Simulation summary

harmonic transition-state theory on optB88-vdW//rev-vdW-DF2 run on the reaction CHOH* → CH* + OH* on Mo(110) (remark: the same calculation in rev-vdW-DF2 missed its lab check on barriers) finished: log10 of the forward rate constant in s⁻¹ (200 °C) = 11.9, log10 of the forward rate constant in s⁻¹ (300 °C) = 12.2, log10 of the forward rate constant in s⁻¹ (400 °C) = 12.4, log10 of the backward rate constant in s⁻¹ (300 °C, per site at unit coverages) = -8.0